We ran r2SCAN with spin–orbit coupling on negative charge carriers (e⁻) in cubic germanium(II) telluride (Fm-3m, #225) (remark: The undoped crystal's own electrons and holes change the coefficient by 10 μV/K or more up to 10¹⁹ per cm³ at 300 K, up to 10²⁰ at 600 K and up to 10²⁰ at 900 K, and the second set's often at heavier doping and lower temperature too. Those values, of which some even have their sign reversed, hang on the gap, and on giving electrons and holes the same relaxation time. r2SCAN can close a real gap. HSE06 gives these bands a gap of 0.29 eV) and found that its (S²σ/τ)_max at T = 300 K is 62 ×10¹⁰ W/(m K² s), its (S²σ/τ)_max at T = 600 K is 220 ×10¹⁰ W/(m K² s) and its (S²σ/τ)_max at T = 900 K is 410 ×10¹⁰ W/(m K² s).
We ran HSE06 with spin–orbit coupling on mobile holes (h⁺) in Hg2SnSiP4 (I-4, #82) and found that its (S²σ/τ)_max at T = 300 K is 15 ×10¹⁰ W/(m K² s), its (S²σ/τ)_max at T = 600 K is 44 ×10¹⁰ W/(m K² s) and its (S²σ/τ)_max at T = 900 K is 72 ×10¹⁰ W/(m K² s).
When negative charge carriers (e⁻) in SrRh2B2 (Fddd, #70) is calculated with r2SCAN with spin–orbit coupling (remark: The undoped crystal's own electrons and holes change the coefficient by 10 μV/K or more up to 10²¹ per cm³ at 300 K, up to 10²¹ at 600 K and up to 10²¹ at 900 K, and the second set's often at heavier doping and lower temperature too. Those values, of which some even have their sign reversed, hang on the overlap, and on giving electrons and holes the same relaxation time. r2SCAN can close a real gap. HSE06 gives these bands no gap), the (S²σ/τ)_max at T = 900 K is 0.020 ×10¹⁰ W/(m K² s).
When negative charge carriers (e⁻) in C20H12FeN8Pd (P-1, #2) is calculated with HSE06 with spin–orbit coupling (remark: The electrons are so heavy that they may hop rather than move in bands, which the calculation assumes), the (S²σ/τ)_max at T = 300 K is 1.9 ×10¹⁰ W/(m K² s), the (S²σ/τ)_max at T = 600 K is 1.1 ×10¹⁰ W/(m K² s) and the (S²σ/τ)_max at T = 900 K is 0.89 ×10¹⁰ W/(m K² s).